First-principles data

[ωB97X-D3(BJ)] gaseous MnMe2⁺, quintet, cation of: dimethylmanganese: distance from central Mn to ligand C = 1.972 Å, C–Mn–C valence angle = 98 degrees
[ωB97X-D3(BJ)] gaseous Mn(CO), name: carbonylmanganese: distance between Mn and C = 4.597 Å